| formula | symmetry | case | theory | remark | result |
|---|---|---|---|---|---|
| (010) monoclinic HgBa₂O₂Br₂ surface | C2/m, no. 12 | film 4.2 angstroms in thickness | r2SCAN+D4 | doubtful: it includes the strain energy of another functional's geometry | surface energy σ 0.45 J/m2 |
| (101) tetragonal ZnCu₄La₅ surface | P4/mmm, no. 123 | film 10.6 angstroms in thickness | r2SCAN+rVV10 | - | surface energy σ 1.24 J/m2 |
| VCo3 | Pm-3m | Nb substituting for V, 1 in 8 | PET-MAD-S 1.6 (machine-learned potential) | - | substitution energy E_sub 0.26 eV |
| (100) tetragonal FePdOTe surface | P4/nmm, no. 129 | film 5.8 angstroms in thickness | HISS | - | highest spin moment of any atom 3.890 μ_B |
| tetragonal Ga₂S₂Te | I4₁md, no. 109 | Na_Ga, sublattice concentration 1/16 | DFT (PBEsol) | - | substitution energy E_sub 0.94 eV |
| tetragonal Cu₄NiIr | P4/mmm, no. 123 | - | HSE03 | - | electronic DOS in a window of about ±0.2 eV centered on the Fermi energy 0.564 states/eV per atom |
| Al5P2AsSb2 | Imm2 | - | DFT (PBEsol) | - | hole eff. mass (directional harmonic avg.) 0.313 m₀ |
| rhombohedral CdB₂GeO₆ | R3̄, no. 148 | Si_B, sublattice concentration 1/8 | DFT (r2SCAN) | - | length of lattice vector a 4.736 Å; lattice parameter c 15.54 Å; mean dopant–neighbour distance over the 3 closest atoms 1.668 Å; lattice volume change on a per-atom basis 3.807 % |
| (010) orthorhombic GaIn₂Mg₃ surface | Cmmm, no. 65 | film 6.8 angstroms in thickness | hybrid DFT (HSE06) | - | calculated band gap 0.00 eV |
| orthorhombic Hf₂B₃C | Imm2, no. 44 | - | MACE-MPA-0 (machine-learned potential) | - | arithmetic mean of the Voigt and Reuss shear moduli 191.4 GPa; E_VRH 453.3 GPa; ω_max(Γ) of the simulation cell 694.1 cm-1; Poisson's ratio (Voigt–Reuss–Hill average) 0.184; vL (polycrystal) 6.477 km/s; polycrystalline shear wave velocity 4.030 km/s |
| TlCO₂H | - | (001) slab, roughly 9 Å in thickness, outermost O sites occupied by S | DFT (r2SCAN) | - | VBM depth below vacuum 6.13 eV |
| Ge4Si3 | Cm | neutral Li interstitial, 42-atom cell, Ge-rich | r2SCAN+rVV10 | - | energy of formation 0.41 eV |